Calculated properties

Calculations on CsBaAuHg3 in P3m1 with PBEsol yield a magnetic moment of 0.00 μB per atom. With r²SCAN, we obtain for La₂LiRu in Fm3̄m a magnetic moment of 0.00 μB per atom. With r²SCAN, we obtain for CaCu₂Si₂ in I4/mmm a magnetic moment of 0.00 μB per atom. Calculations on Cs3Na2TaO5 in C2/c with r²SCAN yield a magnetic moment of 0.00 μB per atom. Calculations on As₂Cu₂KSm in P6₃/mmc with r²SCAN (remark: 4f moments left out) yield a magnetic moment of 0.00 μB per atom. With r2SCAN+rVV10, we obtain for ZnC2 in P-6m2 a magnetic moment of 0.00 μB per atom. Calculations on BeLa₂N₂ in I4/mmm with PBE yield a magnetic moment of 0.00 μB per atom. Calculations on ZrI (zirconium(I) iodide) in P4/nmm with rev-vdW-DF2 yield a magnetic moment of 0.00 μB per atom. With r2SCAN+rVV10, we obtain for IN₃Rb₂ in P4/mbm a magnetic moment of 0.00 μB per atom. Calculations on Rb₃AuO (rubidium auride oxide) in P6₃/mmc with r2SCAN+rVV10 yield a magnetic moment of 0.00 μB per atom. Calculations on Cd₂CsHg₂La in P3̄m1 with r²SCAN yield a magnetic moment of 0.00 μB per atom. With r²SCAN, we obtain for AlGaPd in Pnma a magnetic moment of 0.00 μB per atom. With r2SCAN+rVV10, we obtain for BaBi₂KO₆ in I4̄2m a magnetic moment of 0.00 μB per atom. Calculations on rock-salt SnS in Fm-3m with vdW-DF3-opt2 yield a magnetic moment of 0.00 μB per atom. Calculations on OSbTbZn in P4/nmm with r²SCAN (remark: 4f moments left out) yield a magnetic moment of 0.00 μB per atom. Calculations on Li4GeSi in Amm2 with r²SCAN yield a magnetic moment of 0.00 μB per atom.